DFT results

compound, symmetry, system, method, remark, result
lead(II) zirconate (PbZrO₃), "P4mm, No. 99", under biaxial strain of +1.2% in the (100) plane, rVV10, -, energy difference ΔE with respect to the unstrained lattice 2.815 meV/atom; average of the two in-plane principal stresses (tension taken as positive) 2.560 GPa
cubic perovskite barium zirconium oxide, -, under biaxial strain of +1.6% in the (110) plane, CHGNet 0.3.0 (machine-learned potential), -, energy difference ΔE with respect to the unstrained lattice 6.035 meV/atom; average of the two in-plane principal stresses (tension taken as positive) 3.843 GPa
Zr3Mo2N5, R-3m, -1% biaxial strain in the (0001) plane, PET-MAD-S 1.6 (machine-learned potential), -, energy difference ΔE with respect to the unstrained lattice 2.857 meV/atom; average of the two in-plane principal stresses (tension taken as positive) -4.043 GPa
Al₃Ga₂InP₆, "Pm, No. 6", under biaxial strain of +1.5% in the (010) plane, GFN1-xTB (tight binding), -, energy difference ΔE with respect to the unstrained lattice 4.054 meV/atom; average of the two in-plane principal stresses (tension taken as positive) 1.959 GPa
Pd2GeSi, P21, -1.5% biaxial strain in the (100) plane, PBEsol, doubtful, energy difference ΔE with respect to the unstrained lattice 3.014 meV/atom
Ti2TaNbW4, P2/m, "+1.5% uniaxial strain along [100], other dimensions held", PET-OMat-S (machine-learned potential), -, energy difference ΔE with respect to the unstrained lattice 3.238 meV/atom; uniaxial stress σ (positive in tension) 4.092 GPa
HfZrSeS3O2, -, "sheet, -1% biaxial strain in its plane", PET-OMat-S (machine-learned potential), -, "energy difference ΔE with respect to the unstrained lattice 1.660 meV/atom; average in-plane stress σ_2D (+ tensile, − compressive) -1.212 N/m"
Ba2VRuO6, P4/mmm, +1.2% shear strain between [100] and [001], PET-OMat-S (machine-learned potential), -, energy difference ΔE with respect to the unstrained lattice 0.547 meV/atom; shear stress τ 1.123 GPa
NiCoSi₄, "P4/mmm, No. 123", under uniaxial strain of -1.6% in the [100] direction, GFN1-xTB (tight binding), -, energy difference ΔE with respect to the unstrained lattice 0.587 meV/atom; uniaxial stress σ (positive in tension) -1.286 GPa
Sn₃AlBa₄, "Pmm2, No. 25", under biaxial strain of +2.4% in the (001) plane, PET-MAD-S 1.6 (machine-learned potential), -, energy difference ΔE with respect to the unstrained lattice 7.907 meV/atom; average of the two in-plane principal stresses (tension taken as positive) 1.305 GPa
Sn₂Pb₂S₂TeSe, "Pmm2, No. 25", under biaxial strain of +3% in the (001) plane, PET-MAD-S 1.6 (machine-learned potential), -, energy difference ΔE with respect to the unstrained lattice 11.55 meV/atom; average of the two in-plane principal stresses (tension taken as positive) 1.999 GPa
MoW₃S₈, "Imm2, No. 44", +1.5% [100]/[010] shear strain, PET-MAD-S 1.6+D3(BJ) (machine-learned potential), -, energy difference ΔE with respect to the unstrained lattice 0.197 meV/atom; shear stress τ 0.229 GPa
H₂SeO₄, "P2₁2₁2₁, No. 19", under uniaxial strain of +0.5% in the [010] direction, rev-vdW-DF2, -, energy difference ΔE with respect to the unstrained lattice -0.019 meV/atom; uniaxial stress σ (positive in tension) 0.172 GPa
TiGaAl, I41md, "+3% uniaxial strain along [001], other dimensions held", PET-OMAD-S (machine-learned potential), -, energy difference ΔE with respect to the unstrained lattice 7.627 meV/atom; uniaxial stress σ (positive in tension) 5.163 GPa
GeSi3O8, P3, +0.8% uniaxial strain along [0001], MACE-MPA-0 (machine-learned potential), -, energy difference ΔE with respect to the unstrained lattice 0.639 meV/atom; uniaxial stress σ (positive in tension) 1.532 GPa
Pb₃MgO₄, "I4mm, No. 107", under biaxial strain of +2.25% in the (001) plane, rev-vdW-DF2, -, energy difference ΔE with respect to the unstrained lattice 6.873 meV/atom; average of the two in-plane principal stresses (tension taken as positive) 2.495 GPa
InScN₂, "Cm, No. 8", "-2.25% [010] uniaxial strain, lateral dimensions fixed", PET-MAD-S 1.6+D3(BJ) (machine-learned potential), -, energy difference ΔE with respect to the unstrained lattice 7.832 meV/atom; uniaxial stress σ (positive in tension) -9.610 GPa
alpha-gallium sesquioxide, "R-3c, No. 167", under uniaxial strain of +1.2% in the [0001] direction, GFN1-xTB (tight binding), -, energy difference ΔE with respect to the unstrained lattice 0.830 meV/atom; uniaxial stress σ (positive in tension) 2.135 GPa
Al₃In₂NP₄, "Cm, No. 8", under biaxial strain of +2% in the (010) plane, GFN1-xTB (tight binding), -, energy difference ΔE with respect to the unstrained lattice 6.344 meV/atom; average of the two in-plane principal stresses (tension taken as positive) 2.389 GPa
ditantalum pentoxide (Ta₂O₅), "Cmmm, No. 65", "+2.4% [010] uniaxial strain, lateral dimensions fixed", PW91, -, energy difference ΔE with respect to the unstrained lattice 8.691 meV/atom; uniaxial stress σ (positive in tension) 8.063 GPa
MoWSe₄, "P-6m2, No. 187", under biaxial strain of +2.4% in the (0001) plane, PET-MAD-S 1.6+D3(BJ) (machine-learned potential), -, energy difference ΔE with respect to the unstrained lattice 14.70 meV/atom; average of the two in-plane principal stresses (tension taken as positive) 4.596 GPa
Ti2TaW3, P3m1, +0.8% biaxial strain in the (0001) plane, EAM (force field), -, energy difference ΔE with respect to the unstrained lattice 2.474 meV/atom; average of the two in-plane principal stresses (tension taken as positive) 2.917 GPa
TaNb₃As₂Bi₂, "Cm, No. 8", under biaxial strain of -4.5% in the (010) plane, PBEsol, -, energy difference ΔE with respect to the unstrained lattice 49.84 meV/atom; average of the two in-plane principal stresses (tension taken as positive) -9.668 GPa
GaIn₂ScO₆, "R3, No. 146", "-3.6% biaxial strain in (0001), no Poisson relaxation", SevenNet-l3i5 (machine-learned potential), -, energy difference ΔE with respect to the unstrained lattice 45.36 meV/atom; average of the two in-plane principal stresses (tension taken as positive) -17.95 GPa